r2SCAN gives In₅RhLa₃ [P-62m, No. 189] a nearest neighbours (La–Rh) of 2.96 Å, a nearest neighbours (Rh–In) of 2.97 Å and a nearest neighbours (In–In) of 3.01 Å.

HSE06 gives Ca3La2Sb3O14 [C2/m] a computed band gap of 0.0 eV.

r2SCAN predicts that AlMnFe₂ [Immm, No. 71] has a largest spin moment within a sphere of 3.27 μB.

r2SCAN+rVV10 gives K₂GeTe₃ [P-1, No. 2] a computed band gap of 1.1 eV.